First-principles data

compound; space group; system; method; remark; defect formation enthalpy ΔHf [eV]
monoclinic NbBa2Li3N4; C2/c, no. 15; neutral missing Ba atom (VBa), 60-atom cell, from the pure elements; r²SCAN+D3(BJ); -; 5.11
trigonal GaNi3LaB; P-31m, no. 162; neutral B antisite on the Ni site (BNi), 36-atom cell, from the pure elements; HSE06; doubtful: it includes the strain energy of another functional's geometry; 2.28
U2IrC2; I4/mmm; neutral Ir-on-U antisite, 25-atom cell, from the pure elements; r2SCAN; doubtful; 3.05
Mg3Y3AuAgCu; P3; neutral Au-on-Y antisite, 27-atom cell, from the pure elements; HSE06; doubtful: it includes the strain energy of another functional's geometry; 1.00
YbCu4In; F-43m; neutral In-on-Yb antisite, 24-atom cell, from the pure elements; r2SCAN; doubtful; 1.50
rhombohedral GaY8Ge3Te4; R-3m, no. 166; neutral Te antisite on the Y site (TeY) (next to 3 Ge and 3 Te), 32-atom cell, from the pure elements; r²SCAN+SOC; doubtful: it includes the strain energy of another functional's geometry; 2.86
tetragonal GaZn2Pd4Mg; P4/mmm, no. 123; neutral missing Ga atom (VGa), 32-atom cell, from the pure elements; r2SCAN; -; 1.47
monoclinic SnPd5Mg6; C2/m, no. 12; neutral missing Pd atom (VPd) (site 3 of 3), 24-atom cell, from the pure elements; LDA; doubtful: it includes the strain energy of another functional's geometry; 1.56
tetragonal BiSc4Sb2; I-42d, no. 122; neutral native Sc interstitial (Sc_{i}), 28-atom cell, from the pure elements; HSE06; doubtful: it includes the strain energy of another functional's geometry; 2.97
tetragonal CaTeO4; I4_1/a, no. 88; neutral missing O atom (VO), 24-atom cell, from the pure elements; r2SCAN; -; 1.32
Ta4VN5; P-6m2; neutral V vacancy, 40-atom cell, from the pure elements; HSE06; doubtful: it includes the strain energy of another functional's geometry; 3.92
Fe2AlGe; Pm-3m; neutral Al-on-Fe antisite, 32-atom cell, from the pure elements; PBEsol; -; 1.23